Computed values

- TaNi2Te3 in P21/m, geometry optimized at the r²SCAN level, axis convention b < a < c: PBEsol + Boltzmann transport with a constant mean free path (remark: not checked against measurements; without dispersion, so weakly bound layers or chains may lie too far apart) orbital magnetoresistance with the field perpendicular to the current (three-axis average, field × mean free path = 100 T nm) 3.2 %, orbital magnetoresistance with the field perpendicular to the current (three-axis average, field × mean free path = 1000 T nm) 85 %, longitudinal Lorentz-force magnetoresistance Δρ/ρ0 (three-axis mean, B × mean free path = 100 T nm) 1.9 %, longitudinal Lorentz-force magnetoresistance Δρ/ρ0 (three-axis mean, B × mean free path = 1000 T nm) 41 %
- bare (111) face of copper, reaction [C5H9O2]* + Ru(tmm)(CO)3 → [C5H9O2]Ru(tmm)(CO)2* + CO (Ru(tmm)(CO)3 = tricarbonyl(trimethylenemethane)ruthenium) at a full inhibitor layer of pivalic acid (bound by tBuCOOH → C5H9O2* + ½ H2; 3.4 per nm²), surface cell area 1.48 nm²: r2SCAN+rVV10 (remark: an unconfirmed saddle) d(Ru–O) of the reacting pair at the TS 2.86 angstrom, d(Ru–C) of the reacting pair at the TS 3.10 angstrom
- low-density a-InGaZnO4 model with ρ = 5.53 g·cm⁻³, O atom (bonded to 1 Ga and 2 Zn; 3.11 Å from the defect) at interstitial H (charge -1; as H on metal; nearest metals Zn at 1.6 Å, Zn at 1.7 Å, In at 2.3 Å, Ga at 3.3 Å and Zn at 3.5 Å): LAK on r2SCAN geometries (remark: such values missed their lab check; a learned potential made the glass; usually not the lowest form at this charge) ¹⁷O quadrupole coupling C_Q (eQV_zz/h) 3.48 MHz
- a-SiO2, reaction Si-O + CH3OH → Si-OCH3 + H-O of one molecule with one Si-O bond, 3-bond average, typical sites: r2SCAN on r2SCAN+rVV10 geometries (remark: barely checked against measurements; a learned potential made the glass; probably about 0.2 eV too low, to judge by coupled cluster on molecules) TS energy (relative to the isolated molecule and bare glass) 1.67 eV, activation energy Ea from the lowest-energy pre-reaction state at the bond 1.56 eV
- interstitial copper impurity in amorphous hydrogenated silicon-rich nitride (SiN:H, 13% H), q = +1, cell-to-cell mean: PBEsol on r2SCAN geometries (remark: not checked against measurements; the glass is a bond-switching model) barrier for 10 Å migration out of its deepest site 1.82 eV
- slab model of the monoclinic HfO2 (010) surface (P21/c, free-standing, 6 cation layers), each surface carrying 1 added H2O per 26 Å²: one-shot HSE06 on r2SCAN+rVV10 orbitals and geometries (remark: not checked against measurements; sensitive to the arrangement of H; the k-mesh can miss a band edge) bulk-referenced EA on the higher-vacuum-level side of the slab 2.10 eV, χ (bulk CBM, lower-E_vac side) 1.80 eV
- gas-phase silylation Rh(EtCp)(chd) + SiH4 → Rh(SiH3)(chd) + EtCpH, EtCpH: 1-ethylcyclopentadiene, chd: 1,3-cyclohexadiene: transition-state theory with Eckart tunneling on r2SCAN-D4//ωB97X-D3(BJ) (remark: not checked against measurements; part of the path wasn't followed, so the barrier may be higher) common logarithm of the high-pressure limiting rate coefficient in cm³ molecule⁻¹ s⁻¹ at 100 °C -33.2, common logarithm of the high-pressure limiting rate coefficient in cm³ molecule⁻¹ s⁻¹ at 200 °C -27.4, common logarithm of the high-pressure limiting rate coefficient in cm³ molecule⁻¹ s⁻¹ at 300 °C -23.9, common logarithm of the high-pressure limiting rate coefficient in cm³ molecule⁻¹ s⁻¹ at 400 °C -21.9
- amorphous indium gallium zinc oxide with an atomic ratio of In:Ga:Zn = 3:1:2, O atom (bonded to 2 In and 1 Zn; 3.90 Å from the defect) at an O vacancy (charge +2; the missing O was bonded to 1 In, 2 Ga and 1 Zn; nearest metals Zn at 2.0 Å, In at 2.1 Å, Ga at 2.2 Å, Ga at 2.3 Å and In at 3.7 Å): HSE06 on r2SCAN geometries (remark: such values missed their lab check; a learned potential made the glass; includes a lasting rearrangement of the glass) ¹⁷O quadrupole coupling C_Q (eQV_zz/h) 4.49 MHz
- Ta2Si in I4/mcm, chlorine replacing silicon (Cl_{Si}): r2SCAN + defect scattering theory (remark: not checked against measurements; spin-orbit coupling would change it) Δρ0,avg/c in the dilute limit 16.6 μΩ cm per at.%, a-axis residual resistivity per atomic percent in the dilute limit 16.9 μΩ cm per at.%, residual resistivity increase per at.% of defects along [001], dilute limit 15.9 μΩ cm per at.%
- reaction MoCp(CO)2(NO)(g) + 4 HCOOH(g) → Mo(s) + 11 CO(g) + 13/2 H2(g) + 1/2 N2(g): ωB97M(2) with measured sublimation enthalpies (remark: the same calculation in ωB97M-V missed its lab check) ΔrH(298 K) 5.82 eV
- the reaction Ni(iPr-dad)* + O* → Ni(CH3CH(CH3)NCHCHNC(CH3)CH3)* + OH* on Ni(111), iPr-dad: 1,4-diisopropyl-1,4-diazabutadiene: harmonic transition-state theory on RPBE//rev-vdW-DF2 log10 of the site-normalized forward rate constant in s⁻¹ at unit coverages, 200 °C 3.2, log10 of the site-normalized forward rate constant in s⁻¹ at unit coverages, 300 °C 4.9, log10 of the site-normalized forward rate constant in s⁻¹ at unit coverages, 400 °C 6.2, lg(k_rev/s⁻¹) at 300 °C, site-normalised, unit coverages 5.9
- substitutional V at the W site in freestanding monolayer 2H-WS2 under 2% biaxial tensile strain: HSE06 (remark: such sites, shapes and spins missed their lab check) nearest-neighbor distance of the V atom (to S) in the -1 charge state 2.36 angstrom, Bader charge on V (q = -1) 1.47 e
- H-terminated Ge(100)-(2×1), one H per surface dimer atom, reaction Ge-H* + SiH3Me → Ge-SiH2Me* + H2 (SiH3Me = methylsilane), surface cell area 1.28 nm²: ωB97M-V//r2SCAN+rVV10 (remark: r2SCAN+rVV10 missed its lab check on barriers; other bonds change too) activation energy from the adsorbed state 2.13 eV, energy of the transition state with respect to the separated reactants 1.80 eV
- intermediate complex in the ligand exchange TaBr5 + AlH(CH3)2 → TaHBr4 + Al(CH3)2Br in the gas phase, singlet, both breaking and forming bonds present: ωB97X-D3(BJ) separation of the aluminum and bromine atoms between which the reaction forms a bond 2.43 angstrom, Mayer bond order of the new Al–Br bond made by the reaction 0.60
- β-Si3N4(0001) (NH2: 6.0 nm⁻², NH: 6.0 nm⁻²), band of the antisymmetric deformation of CH3 bonded to N (4 modes per cell) at the reacting site after the step N-H* + SiMe2(NMe2)2 → N-SiMe2(NMe2)* + HNMe2, 1.5 nm² surface cell: PBEsol (remark: not checked against measurements; the product may have lower forms; rough, from few k-points) IR band intensity per simulation cell (sum over both field directions parallel to the surface) 38 km/mol
- H-terminated Si(100)-(2×1), one H per surface dimer atom, reaction [C4H9O3P]H* + Ru(EtCp)2 → [C4H9O3P]Ru(EtCp)* + EtCpH (Ru(EtCp)2 = bis(ethylcyclopentadienyl)ruthenium) at a full inhibitor layer of butylphosphonic acid (bound by BuPO3H2 + H* → PC4H10O3* + H2; 5.1 per nm²), less one molecule per cell,, supercell area 1.18 nm², p_gas = 10 Pa: transition-state theory on optB88-vdW//r2SCAN+rVV10 (remark: not checked against measurements; with estimated vibrations) activation energy from the local Arrhenius slope for gaseous product desorption at 250 °C 1.12 eV, log10 k in s⁻¹ for the product desorption step at 250 °C 7.0